First-principles data

Task: estimate the r2SCAN+rVV10 result for the reaction Ru(dmbd)(CO)3 → C9H9O3Ru* + H* (by C-H scission; Ru(dmbd)(CO)3 = tricarbonyl(2,3-dimethylbutadiene)ruthenium) at a full inhibitor layer of acetylacetone (enol) (bound by Hacac → C5H7O2* + ½ H2; 2.5 per nm²), less one molecule per cell, on clean Ru(0001) (1.57 nm² cell) (remark: the inhibitors move aside, over an unknown barrier).
Answer: r‡(C–H) for the reacting atoms 1.59 Å, r‡(H–Ru) for the reacting atoms 3.31 Å and r‡(C–Ru) for the reacting atoms 2.23 Å

Q: What does r2SCAN+rVV10 give for the reaction Hf(NMe2)4 → C8H23HfN4* + H* (by C-H scission; Hf(NMe2)4 = tetrakis(dimethylamido)hafnium) at a full inhibitor layer of chlorotrimethylsilane (bound by SiMe3Cl → SiC3H9* + Cl*; 2.0 per nm²) on clean W(110) (1.48 nm² cell) (remark: the inhibitors move aside, over an unknown barrier)?
A: The r‡(C–H) for the reacting atoms is 1.75 Å, the r‡(H–W) for the reacting atoms is 1.91 Å and the r‡(C–W) for the reacting atoms is 3.05 Å.